We ran SevenNet-l3i5 (machine-learned potential) on WHfCN (P4/mmm) (using the TiHfCN cell parameters) and found that its compression modulus is 267 GPa. We ran rev-vdW-DF2 on MnAsTe3 (C2/m) and found that its total magnetic moment per atom is 0.00 μ_B/atom.